1. rhombohedral Ba4CoRe2O12 [R-3m, #166], at a temperature of 300 K: r2SCAN+U upper cut-off frequency enclosing 50% of the integrated spectral thermal conductivity κ(ω) for 100 nm grains 67 cm⁻¹, upper cut-off frequency enclosing 90% of the integrated spectral thermal conductivity κ(ω) for 100 nm grains 341 cm⁻¹